Computed values

1. wurtzite zinc oxide, pair made of a Cu atom occupying a Zn lattice site and a Zn-site vacancy, charge +1, spin 2, about C1 symmetry, nucleus: Zn with 4 O at 1.94 to 2.01 Å, 4.55 Å from the atom with the most spin: DD-PBE0 on HSE06 geometries (remark: the ground state is unsure; sensitive to the k-mesh; the isotropic part lacks core polarization) isotropic part of the zinc-67 hyperfine coupling -5.09 MHz, axial component (A∥ − A_iso)/2 of the ⁶⁷Zn hyperfine tensor -0.51 MHz
2. InGaZnO4 (P2/m), Sn on In's site next to a vacancy of Zn, Ga and Zn ordered in rows, charge 0, spin 1/2, on the In site with 6 O at a mean 2.19 Å, about C1 symmetry, nucleus: Zn with 4 O at 1.97 to 1.99 Å, 1.99 Å from the atom with the most spin: HSE06 hybrid DFT (remark: this charge is never the stable one; the isotropic part lacks core polarization) isotropic part of the zinc-67 hyperfine coupling -15.7 MHz, axial component (A∥ − A_iso)/2 of the ⁶⁷Zn hyperfine tensor -1.13 MHz